{"compound": "B2 RbBr(110)", "system": "8.6 Å thick", "method": "PBEsol", "calculated smallest direct gap [eV]": 3.631, "measured": "bulk RbBr (NaCl structure, Fm-3m): band gap 7.2 eV"}
{"compound": "CuInSnO4", "space_group": "No. 74", "method": "r²SCAN", "mean density of states in a window of roughly ±0.4 eV centred on E_F [states/eV per atom]": 0.185, "degree of spin polarisation around E_F [%]": -65.38, "largest local magnetic moment (spin contribution) [μ_B]": 0.266}
{"compound": "PbGe2SiO8", "space_group": "No. 5", "method": "PBE", "unit cell dimension a [Å]": 7.113, "lattice parameter b [Å]": 7.116, "c-axis lattice parameter [Å]": 7.762, "conventional unit-cell parameter β [°]": 90.30}
{"compound": "Hf2TiC3(001)", "space_group": "No. 71", "system": "14.3 Å thick", "method": "PBE", "remark": "doubtful: it includes the strain energy of another functional's geometry", "surface energy γ [J m-2]": 3.63}
{"compound": "LiI", "space_group": "Fm-3m", "system": "(110) surface, 4.3 Å film", "method": "HSE06@PBE", "calculated smallest direct gap [eV]": 4.791, "measured": "bulk LiI (Fm-3m): band gap 5.9 eV"}
{"compound": "HfSn3O8", "space_group": "No. 12", "method": "LDA", "unit cell dimension a [Å]": 9.488, "lattice parameter b [Å]": 6.392, "c-axis lattice parameter [Å]": 4.745}
{"compound": "L10 NiFe(101)", "space_group": "No. 123", "system": "4.1 Å thick", "method": "PBEsol", "calculated E_g [eV]": 0.00}
{"compound": "Si3GeSn2(100)", "space_group": "No. 44", "system": "8.2 Å layer with hydrogen surface passivation", "method": "r²SCAN", "remark": "doubtful: it includes the strain energy of another functional's geometry", "γ (relative to bulk and molecular H2) [J m-2]": 0.244}
{"compound": "NbSb2(010)", "space_group": "No. 12", "system": "7.2 Å thick", "method": "PBEsol", "surface energy γ [J m-2]": 1.45}
{"compound": "ordered Si0.5Sn0.5(010)", "space_group": "No. 8", "system": "4.2 Å layer with hydrogen surface passivation", "method": "PBEsol", "ionization energy [eV]": 4.92}
{"compound": "Pt5PdSi3", "space_group": "C2", "method": "PET-OMat-S (machine-learned potential)", "G_Hill [GPa]": 48.21, "modulus of elasticity (Hill average) [GPa]": 133.4}
{"compound": "MgZn7S6Se2", "space_group": "No. 156", "method": "PET-OMat-S (machine-learned potential)", "bulk modulus B [GPa]": 63}